Calculated properties

- ordered Hg$_{0.4}$Zn$_{0.6}$S (P1, triclinic), neutral point defect $\mathrm{Hg_{S}}$ (site 2 of 5), periodic cell with 30 atoms: HSE03 (remark: doubtful: the step to a band edge, which was taken from another method's bands, may not hold here) computed E$_{LUMO}$ − E$_{HOMO}$ 0.000 eV
- In$_{2}$AlAs$_{2}$Sb (P3m1, trigonal), ε$_{biaxial}$ = -1.6%, strain plane (0001) in the ordered-cell basis: hybrid DFT (HSE06) computed E$_{LUMO}$ − E$_{HOMO}$ 0.187 eV
- BiSb3SeTe5 (R3m), P substituting for Se, 1 in 4: r2SCAN+D3(BJ)-ATM computed E$_{LUMO}$ − E$_{HOMO}$ 0.000 eV
- In4GaAs5 (Cm), neutral As vacancy (site 4 of 5), 30-atom cell: DFT-LDA computed E$_{LUMO}$ − E$_{HOMO}$ 0.000 eV
- In$_{2}$AlP$_{2}$As (P3m1, trigonal), neutral point defect $\mathrm{V_{In}}$ (next to 1 As and 3 P), periodic cell with 24 atoms: DFT (PBE) computed E$_{LUMO}$ − E$_{HOMO}$ 0.000 eV
- Pb$_{5}$SnS$_{4}$Se$_{2}$ (P1, triclinic), point defect $\mathrm{Bi_{Pb}}$ (site 5 of 5), on 1 of 15 sublattice sites: DFT-LDA computed E$_{LUMO}$ − E$_{HOMO}$ 0.000 eV
- YScGaN$_{3}$ (P3m1, trigonal), point defect $\mathrm{Pb_{Sc}}$, on 1 of 4 sublattice sites: DFT-LDA computed E$_{LUMO}$ − E$_{HOMO}$ 0.000 eV
- rutile (TiO$_{2}$), neutral point defect $\mathrm{V_{Ti}}$, periodic cell with 24 atoms: PBE0 computed E$_{LUMO}$ − E$_{HOMO}$ 2.070 eV, total magnetization of the cell 4 μ_B, largest single-site spin moment (m$_{max}$) 0.935 μ_B
- In2Ga2As3Sb (P3m1): rev-vdW-DF2 (remark: doubtful) computed E$_{LUMO}$ − E$_{HOMO}$ 0.017 eV
- C, sheet: PW91 computed E$_{LUMO}$ − E$_{HOMO}$ 0.000 eV
- Sn$_{3}$SeTe$_{2}$ (P$\bar{3}$m1, trigonal), point defect $\mathrm{As_{Se}}$, on 1 of 4 sublattice sites: DFT-LDA computed E$_{LUMO}$ − E$_{HOMO}$ 0.000 eV
- Si$_{4}$CGe$_{3}$ (Pm, monoclinic), neutral point defect $\mathrm{V_{C}}$ (site 2 of 2), periodic cell with 32 atoms: AM05 computed E$_{LUMO}$ − E$_{HOMO}$ 0.000 eV